r2SCAN predicts that a neutral Mo vacancy in Ta2WMo (F-43m) (32-atom cell) has a mean radial shift ⟨Δr⟩ of the defect's first neighbours (negative if inward) of -0.053 Å and a largest displacement of a host atom of 0.105 Å.

r2SCAN gives a neutral Zr vacancy (site 2 of 3) in Sc3Zr5N8 (R-3m) (32-atom supercell) a mean radial shift ⟨Δr⟩ of the defect's first neighbours (negative if inward) of 0.117 Å and a largest displacement of a host atom of 0.123 Å.

r2SCAN predicts that a neutral Zn antisite on the W site in WRu2Zn (Fm-3m) (32-atom supercell) has a mean radial shift ⟨Δr⟩ of the defect's first neighbours (negative if inward) of 0.015 Å and a largest displacement of a host atom of 0.019 Å.

r2SCAN predicts that a neutral Ba vacancy (site 2 of 2) in Ba6S5Te (C2/m) (36-atom supercell) has a mean radial shift ⟨Δr⟩ of the defect's first neighbours (negative if inward) of 0.147 Å and a largest displacement of a host atom of 0.338 Å.